DFT-r2SCAN gives an In atom (bonded to 6 O at 2.11 to 2.34 Å) in amorphous InGaZnO4 of low density (5.53 g/cm³) (defect-free, quenched sample 5) (remark: such values missed their lab check, which had only other elements; a learned potential made the glass) a C_Q(¹¹⁵In) of 175 MHz and an electric field gradient asymmetry parameter of 0.87.